Computed values

crystal & space group & method & remark & energy of mixing ΔE$_{mix}$ (reference states: MgZn$_5$SSe$_5$ and MgZn$_5$STe$_5$, both in space group Pm) [meV/atom] \\
\hline
MgZn5STe3Se2 & Pm & B1WC & doubtful: it includes the strain energy of another functional's geometry & 20.16 \\